Computed values

| Compound | Symmetry | Functional | Remark | Energy of mixing ΔE_mix (reference states: Pt2CuAl and Ag2CuAl, both in space group P4/mmm) [meV per atom] |
|---|---|---|---|---|
| AgPt3Cu2Al2 | Fmmm, #69 | HSE06 hybrid DFT | doubtful: the cell and its end members may not have kept one structure | -2.694 |